C₈H₁₂N₂O₃ (P2₁); HSE06 hybrid DFT; calculated electronic band gap: 6.8 eV
Cs3La2NpS6 (C2/m); HSE06 hybrid DFT; calculated electronic band gap: 1.9 eV
ZrRhIn₅ (P4/mmm); r2SCAN meta-GGA; calculated electronic band gap: 0.0 eV
Sr₄GeN₄ (C2/c); r2SCAN meta-GGA; calculated electronic band gap: 1.4 eV
Ra2OIF (C2/m); r2SCAN+rVV10; calculated electronic band gap: 2.9 eV
YRhZnGe2 (I-4m2); HSE06 hybrid DFT; calculated electronic band gap: 0.0 eV
C6H4Cl8N2P4 (P21/c); HSE06 hybrid DFT; calculated electronic band gap: 4.3 eV
Ca₂Ti₇O₁₆ (R3̄); HSE06 hybrid DFT; calculated electronic band gap: 4.2 eV
BaGeTe₃ (C2/m); HSE06 hybrid DFT; calculated electronic band gap: 1.0 eV
BaAu₂GeS₄ (I222); HSE06 hybrid DFT; calculated electronic band gap: 1.6 eV
Li2PtBr6 (P-31m); HSE06 hybrid DFT; calculated electronic band gap: 2.7 eV
Ca2Pd3InGa4 (P-4m2); r2SCAN meta-GGA; calculated electronic band gap: 0.0 eV
Y₁₀CoZn₃ (P6₃/mmc); r2SCAN meta-GGA; calculated electronic band gap: 0.0 eV
C₂H₅Cl₃O (Pca2₁); HSE06 hybrid DFT; calculated electronic band gap: 6.2 eV
Ba₃Tm₂OsO₉ (P3̄m1); HSE06 hybrid DFT (remark: 4f levels left out); calculated electronic band gap: 0.9 eV
Li3IBr2 (Cc); HSE06 hybrid DFT; calculated electronic band gap: 5.5 eV
BaIrO₄ (P1̄); HSE06 hybrid DFT; calculated electronic band gap: 1.8 eV
ordered SrRhGe₀.₅Si₀.₅ (P4mm); r2SCAN+rVV10; calculated electronic band gap: 0.0 eV
LiGdTe₂ (R3̄m); HSE06 hybrid DFT; calculated electronic band gap: 1.5 eV
FrFeF₆ (R3̄m); HSE06 hybrid DFT; calculated electronic band gap: 4.0 eV
ordered In₀.₂₅Al₀.₇₅Te (P6₃mc); HSE06 hybrid DFT; calculated electronic band gap: 1.4 eV
ordered YTe₀.₂₅Se₀.₇₅ (P6₃/mmc); HSE06 hybrid DFT; calculated electronic band gap: 0.0 eV
KLu(SeO₄)₂ (R3̄); HSE06 hybrid DFT; calculated electronic band gap: 6.0 eV
K₄Na₂TeO₆ (P2₁/c); HSE06 hybrid DFT; calculated electronic band gap: 4.1 eV